First-principles data

Calculations on an O atom (bonded to 1 In and 2 Ga; 2.68 Å from the defect) at interstitial H (charge -1; as a hydroxyl; nearest metals Ga at 2.4 Å, Ga at 2.5 Å, In at 2.5 Å, Ga at 3.3 Å and Ga at 3.5 Å) in amorphous In-Ga-Zn oxide (In:Ga:Zn = 1:4:1) with r2SCAN meta-GGA (remark: not checked against measurements; a learned potential made the glass; the structure isn't a minimum in HSE06; metals trap two of the electrons, and in HSE06 such forms are almost never as stable as charge +1; includes a lasting rearrangement of the glass; without the cell's charged background, about 0.2 eV higher per unit of positive charge; with the core hole its sign may differ) yield an initial-state O 1s binding-energy shift (relative to its element's mean in the defect-free film) of 0.45 eV and an initial-state O 1s binding-energy shift (relative to the same atom without the defect) of -0.01 eV.
Calculations on an O atom (bonded to 2 In and 2 Zn; 2.88 Å from the defect) at an O vacancy (charge 0; the missing O was bonded to 2 In and 2 Zn; nearest metals In at 1.7 Å, Zn at 2.1 Å, Zn at 2.4 Å, In at 2.6 Å and Zn at 3.2 Å) in amorphous In-Zn oxide (In:Zn = 1:2) with r2SCAN meta-GGA (remark: not checked against measurements; a learned potential made the glass; it may ionize in a larger cell; with the core hole its sign may differ) yield an initial-state O 1s binding-energy shift (relative to its element's mean in the defect-free film) of 0.66 eV and an initial-state O 1s binding-energy shift (relative to the same atom without the defect) of 0.08 eV.